formula  space group  system  measured  theory  remark  result
Sr2F5  C2/m, #12  (110) slab  -  DFT (r2SCAN)  -  surface energy 0.57 J/m2
GaSb15Br48  Cm, #8  (10-1) slab  -  r²SCAN+rVV10  -  surface energy 0.16 J/m2
L12 Mn3Sb  -  (111) slab  -  DFT (r2SCAN)  -  work function 4.03 eV
YFe2Si2  I4/mmm, #139  -  -  DFT (r2SCAN)  -  surface energy of the lowest termination of the easiest face 1.39 J/m²; work function of the lowest termination of the easiest face 2.60 eV
thorium oxyselenide  P4/nmm, #129  -  -  DFT (r2SCAN)  -  mean electron effective mass 0.51 m_e
YAl7C32N16H32Br24  C2  -  -  r²SCAN+D4  -  density 2.67 g/cm³; energy above competing phases 210 meV/atom
LiBiSi2O6  C2/c  -  -  DFT (r2SCAN)  -  bulk modulus 78 GPa
Bi3NbO7  C222_1, #20  -  -  G0W0 from r²SCAN  -  calculated band gap by G0W0 3.18 eV
Co2RuSn  Fm-3m, #225  -  -  DFT (r2SCAN)  -  net magnetic moment 1.27 μB/atom
CsTe4  P2_1/c, #14  (001) slab  -  HSE06, as a correction to r²SCAN+rVV10  about 0.4 eV less on a face of like energy  ionisation energy by HSE06 3.91 eV; electron affinity by HSE06 at the most stable face 3.02 eV
monoclinic lanthanum tantalate  P2_1/c, #14  neutral missing oxygen atom (V_O), under oxygen-rich conditions  -  DFT (r2SCAN)  -  formation energy 6.46 eV
γ-tellurium dioxide  P2_12_12_1, #19  -  TeO2 (amorphous): optical gap = 3.79 eV (UV optical absorption)  hybrid DFT (HSE06)  -  calculated band gap 4.25 eV
SrCa2V2O8  R-3, #148  -  -  r²SCAN+U  -  energy of a vacancy of O in a face 4.58 eV
Ga4SnSb2Te  I-4  -  -  hybrid DFT (HSE06)  -  calculated least direct gap 0.69 eV; calculated band gap with spin-orbit coupling 0.46 eV
YRh2Ge2  I4/mmm  (001) surface, slab: large  -  learned potential, on a structure that it relaxed and DFT didn't  -  adsorption energy of CO by a learned potential, on a structure that it relaxed and DFT didn't -0.987 eV
Sc2BiSe  R-3m, #166  -  -  DFT (r2SCAN)  -  surface energy of the lowest termination of the easiest face 0.45 J/m²; work function of the lowest termination of the easiest face 3.54 eV
LaPd2GaSi  P4/nmm  (100) surface  -  DFT (r2SCAN)  -  work function 3.86 eV
ScPt2In7  I4/mmm, #139  (114) slab  -  DFT (r2SCAN)  -  work function 4.18 eV
ordered Mg0.5Cd0.5Te  P-4m2, #115  -  -  hybrid DFT (HSE06)  -  calculated band gap 2.36 eV
ScNbP  Pnma, #62  interstitial nitrogen (N_i)  -  DFT (r2SCAN)  -  binding energy of one added N atom 0.74 eV; volume that one added N atom takes up 8.8 Å³; change of the cell's net moment with one N atom added 0.00 μB
Lu2CTe  P6_3/mmc, #194  (0001) slab  -  r²SCAN+rVV10  -  surface energy 1.22 J/m2
Y2IrO6  P2_1/c, #14  -  -  DFT (r2SCAN)  -  net magnetic moment 0.00 μB/atom
ordered GeTe0.25Se0.75  R3m, #160  -  -  hybrid DFT (HSE06)  -  calculated least direct gap 0.39 eV; calculated band gap with spin-orbit coupling 0.24 eV
Ni2CrS4  Imma  (001) surface  -  DFT (r2SCAN)  -  surface energy 0.74 J/m2